First-principles data

ordered Ga0.2Al0.8P0.2As0.8 [No. 160] (biaxially strained by +2% in the (0001) plane) was studied in PBE, where its ε⊥ (normal to the (0001) plane) equals -0.916 %. Within PBE, Ru5Rh [No. 164] (biaxially strained by +2.4% in the (0001) plane) is found to have an ε⊥ (normal to the (0001) plane) of -1.377 %.